monoclinic InGaBAlP4 in Pm by DFT (r2SCAN) -> average volume per atom 19.3 Å³ per atom